| compound | case | functional | remark | result |
|---|---|---|---|---|
| alpha-cristobalite SiO2 (101) surface, single silanol coverage 4.9 /nm² | reaction O-TaCl4* + AlEt3 → O-TaEtCl3* + AlEt2Cl (ligand swap with a co-reactant; following O-H* + TaCl5 → O-TaCl4* + HCl; the grafted Ta is bonded to one O and one OH of the surface), cell cross-section 1.63 nm² parallel to the surface | HSE06-D3(BJ)//r2SCAN+rVV10 with a ωB97M-V cluster correction | not checked against measurements; a lower path may exist | transition-state energy relative to the separated reactants -0.99 eV; barrier for the back reaction of the adsorbed products 0.89 eV; maximum uphill energy along the full pathway through desorption, from any state to any later one 1.48 eV |
| WO3 (amorphous) | reaction W-O + HBr → W-Br + H-O of one molecule with one W-O bond, at one 1.7 Å bond picked for a low transition state, with the attacked W bonded to 5 O, and the leaving O to 1 W | r2SCAN+rVV10 | barely checked against measurements; a learned potential made the glass; its cells are open ones, with large voids; probably about 0.2 eV too low, to judge by coupled cluster on molecules; the search is unsure in glasses with a metal; the attacked bond doesn't fully break | ETS (vs. free gas + empty glass) -0.23 eV; activation energy Ea from the lowest-energy pre-reaction state at the bond 0.24 eV |